Computed values

## AlH2(acac) adsorbed on Al-terminated θ-CuAl2(001), acac: acetylacetonate
rev-vdW-DF2 results
remark: this method missed its lab check on binding energies; the surface itself rearranges
harmonic free energy of adsorption at 10 Pa (200 °C): -0.69 eV
harmonic free energy of adsorption at 10 Pa (300 °C): -0.37 eV
harmonic free energy of adsorption at 10 Pa (400 °C): -0.05 eV